derived from the RPA on the volume (on r²SCAN's orbitals) run on HfCuGeAs [P4/nmm] finished: density (RPA) = 9.94 g/cm3
r²SCAN+rVV10 run on tetragonal CaGeN [P4/nmm, tetragonal] finished: E_f = -0.84 eV atom⁻¹
DFT-HSE06 run on orthorhombic YBO3 [Cmcm, orthorhombic] finished: E_f = -3.27 eV atom⁻¹
r²SCAN+rVV10 run on monoclinic ordered Hg0.4Cd0.4Zn0.2Te [Cm, monoclinic] finished: bulk modulus B = 44 GPa
r²SCAN+U+rVV10 run on monoclinic CoO2H2 [C2/m, monoclinic] (remark: not an altermagnet) finished: transport spin polarization for the optimal current direction = 0.00 %, maximum altermagnetic spin splitting = 0.00 eV, mean altermagnetic spin-splitting energy ⟨ΔE⟩ = 0.000 eV
DFT-r2SCAN run on MoAlGe [P3212] finished: atomic volume = 14.9 A^3/atom
DFT-r2SCAN run on RbLiS [P4/nmm] finished: energy change ΔE on losing sulfur as a solid = 3.81 eV per S atom, weight loss as sulfur in the first decomposition step = 12.9 %
DFT-PBEsol run on orthorhombic GaCo3Pr3 [Cmcm, orthorhombic] (remark: 4f moments left out) finished: magnetic moment per atom = 0.00 μ_B/atom
DFT-r2SCAN run on hexagonal perovskite Nb4Ba5O15 finished: shear modulus of elasticity = 63 GPa, Young's modulus = 161 GPa
r²SCAN, harmonic run on Sc2Ti2O7 [Fd-3m] finished: r2SCAN wavenumber of the lowest Γ-point optical phonon (negative when imaginary) = -122 cm^-1, highest Γ-point phonon frequency without LO-TO splitting (r2SCAN) = 836 cm^-1, r2SCAN frequency of the softest cell-doubling mode (imaginary shown as negative) = -115 cm^-1, r²SCAN minimum phonon frequency (negative if imaginary, otherwise set to 0) = -122 cm^-1, maximum phonon wavenumber at the r2SCAN level = 866 cm^-1
a learned potential, at 300 K with vibrations, on a structure that the potential relaxed and DFT didn't run on tetragonal Sn2TiO6 [P42/mnm, tetragonal] finished: MLIP atomic volume at 300 K with phonon contributions = 11.41 A^3/atom
the RPA on the volume (on r²SCAN's orbitals) run on tetragonal NiTh2C2 [I4/mmm, tetragonal] finished: RPA equilibrium volume = 17.56 A^3/atom